rev-vdW-DF2 gives the band of the Si-O stretch of OH bonded to Si (mixed with the motion of the slab's own bonds; 3 modes per cell) at the reacting site before the step O-HfBr3* + H2O → O-HfBr2(OH)* + HBr (earlier: HfBr4 binds at O-H and loses Br as HBr) on Q³ α-cristobalite SiO2(101) surface (4.9 SiOH nm⁻²) (in-plane cell area of 1.6 nm²) a mean length of the stretching bonds of 1.637 Å.